At the RPBE level, a Ce3Ni2B2N3(001) slab in No. 139 shows a RPBE-calculated hydrogen adsorption energy ΔE_H* of 0.35 eV.
Experiment gives ZnS (phase not stated) a band gap of 3.6 eV (bulk). At the PBE level, rock salt zinc sulfide in No. 225 shows a calculated Eg of 0.00 eV.